Simulation summary

Q: What does GFN1-xTB (tight binding) give for Bi₅SbSe₂Te₇ (space group P3m1) ((0001) in-plane biaxial strain of -0.5%)?
A: The strain energy E_s is 0.279 meV atom⁻¹ and the average in-plane normal stress (+ tensile, − compressive) is -0.308 GPa.

Task: estimate the rigid-ion Morse (force field) result for Ba₃ZrTi₂O₉ (space group P4mm) (+2.4% strain applied along the [100] axis) (remark: doubtful).
Answer: strain energy E_s 4.997 meV atom⁻¹ and stress along the uniaxial loading direction (positive for tension) 4.756 GPa

Q: What does PBE give for AuTe₂I (space group Pmma) ((001) in-plane biaxial strain of -2.4%)?
A: The strain energy E_s is 6.849 meV atom⁻¹ and the average in-plane normal stress (+ tensile, − compressive) is -1.396 GPa.

Q: What does MACE-MPA-0 (machine-learned potential) give for Li₃Ga (space group Fm-3m) (-1% strain applied along the [111] axis)?
A: The strain energy E_s is 0.302 meV atom⁻¹ and the stress along the uniaxial loading direction (positive for tension) is -0.605 GPa.

Q: What does rev-vdW-DF2 give for Sn2Ge2SeTe3 (space group Pm) (+0.5% biaxial strain in the (001) plane)?
A: The strain energy E_s is 0.290 meV atom⁻¹ and the average in-plane normal stress (+ tensile, − compressive) is 0.345 GPa.

Task: estimate the PET-OMAD-S (machine-learned potential) result for orthorhombic platinum silicide (space group Pnma) ((001) in-plane biaxial strain of -1.5%).
Answer: strain energy E_s 5.816 meV atom⁻¹ and average in-plane normal stress (+ tensile, − compressive) -3.963 GPa

Q: What does PBE give for InAlPSb (space group R3m) ((0001) in-plane biaxial strain of +4.5%)?
A: The strain energy E_s is 32.60 meV atom⁻¹ and the average in-plane normal stress (+ tensile, − compressive) is 4.021 GPa.

Q: What does GFN1-xTB (tight binding) give for TiMoS4 (space group P-6m2) (-4.5% biaxial strain in the (0001) plane, other dimensions held) (remark: doubtful: it relaxed to a cell whose proportions differ from the given one's by over 8%)?
A: The strain energy E_s is 46.35 meV atom⁻¹ and the average in-plane normal stress (+ tensile, − compressive) is -10.43 GPa.

Q: What does PBE give for BaNCTeCl (space group P2₁/m) ((100) in-plane biaxial strain of -1.2%)?
A: The strain energy E_s is 0.876 meV atom⁻¹ and the average in-plane normal stress (+ tensile, − compressive) is -0.350 GPa.

Q: What does CHGNet 0.3.0 (machine-learned potential) give for C15 TaCo₂ (+3.6% strain applied along the [001] axis)?
A: The strain energy E_s is 5.276 meV atom⁻¹ and the stress along the uniaxial loading direction (positive for tension) is 3.790 GPa.

Task: estimate the PBE result for GeSi7 (space group P-43m) (-2.4% biaxial strain in the (001) plane).
Answer: strain energy E_s 12.72 meV atom⁻¹ and average in-plane normal stress (+ tensile, − compressive) -4.174 GPa

Q: What does Tersoff (force field) give for GeSi5 (space group P3m1) (+2% uniaxial strain along [0001], other dimensions held)?
A: The strain energy E_s is 4.614 meV atom⁻¹ and the stress along the uniaxial loading direction (positive for tension) is 3.574 GPa.

Task: estimate the PBE result for ordered Mg₀.₂₅Zn₀.₇₅O (space group Cm) ((100) in-plane biaxial strain of -4.5%) (remark: doubtful).
Answer: strain energy E_s 34.19 meV atom⁻¹

Q: What does MACE-MPA-0 (machine-learned potential) give for In₂GaAs₂Sb (space group Imm2) ((001) in-plane biaxial strain of -0.75%)?
A: The strain energy E_s is 0.572 meV atom⁻¹ and the average in-plane normal stress (+ tensile, − compressive) is -0.412 GPa.

Q: What does SevenNet-l3i5 (machine-learned potential) give for YScTi₂O₇ (space group C2) (+1% strain applied along the [100] axis)?
A: The strain energy E_s is 0.497 meV atom⁻¹ and the stress along the uniaxial loading direction (positive for tension) is 1.113 GPa.

Q: What does SevenNet-l3i5 (machine-learned potential) give for LiTaO3 (space group R-3c) (-2.25% uniaxial strain along [1-100], other dimensions held)?
A: The strain energy E_s is 4.889 meV atom⁻¹ and the stress along the uniaxial loading direction (positive for tension) is -6.391 GPa.